Simulation summary

KTaF6 (Fm-3m); r2SCAN; density: 2.94 g/cc; energy above the convex hull of competing phases: 13 meV per atom; E_coh: 5.26 eV per atom
CoCuAl3 (P3m1); PBE; net magnetization: 0.00 μ_B/atom
monoclinic Nb2FeSe4 (Cm, #8); r2SCAN; net magnetization: 0.10 μ_B/atom
LaBiAs (P4/nmm); r2SCAN; net magnetization: 0.00 μ_B/atom